DFT results

compound  system  theory  remark  result
α-cristobalite SiO2(101) with 4.9 Q3 silanols (single Si-OH) per nm²  reaction O-H* + VCp2 → O-V(C5H5)* + CpH (first ligand exchange), 1.63 nm² cell  rev-vdW-DF2//r2SCAN+rVV10  not checked against measurements  adsorption energy before reaction (negative if bound) -0.62 eV; reaction energy for the lowest-energy site found, between separated reactants and separated products 0.52 eV
H-saturated Ge(100)-(2×1) dimer surface, one H per dimer atom  reaction Ge-H* + ZrCp(NMe2)3 → Ge-Zr(C5H5)(NMe2)2* + HNMe2 (ligand exchange on a hydrogen-ended surface), 1.28 nm² cell  rev-vdW-DF2//r2SCAN+rVV10  not checked against measurements  adsorption energy before reaction (negative if bound) -0.58 eV; energy of the separated products relative to the separated reactants -0.60 eV; pre-desorption reaction energy, from separated reactants to adsorbed products -1.05 eV; energy needed to release the adsorbed product into the gas phase 0.46 eV